DFT results

[r²SCAN] Cu6Fe2SnS8 (P-4m2): hydrostatic pressure coefficient of the energy gap = 2.9 meV/GPa, theoretical change in band gap per unit volumetric strain = -0.22 eV, theoretical volume deformation potential of the minimum direct band gap = -0.46 eV, logarithmic volume derivative of the magnetic moment = 0.54, bulk modulus (K) = 76.5 GPa
[r²SCAN] orthorhombic KSCN: hydrostatic pressure coefficient of the energy gap = -64.2 meV/GPa, theoretical change in band gap per unit volumetric strain = 1.16 eV, theoretical volume deformation potential of the minimum direct band gap = 1.61 eV, bulk modulus (K) = 18.0 GPa
[r²SCAN] CrOSe (#12): hydrostatic pressure coefficient of the energy gap = 5.7 meV/GPa, theoretical change in band gap per unit volumetric strain = -0.60 eV, theoretical volume deformation potential of the minimum direct band gap = 0.21 eV, logarithmic volume derivative of the magnetic moment = 0.42, bulk modulus (K) = 106 GPa
[r2SCAN+rVV10] P2S3 (#31): hydrostatic pressure coefficient of the energy gap = -62.8 meV/GPa, theoretical change in band gap per unit volumetric strain = 0.87 eV, theoretical volume deformation potential of the minimum direct band gap = 0.84 eV, bulk modulus (K) = 13.8 GPa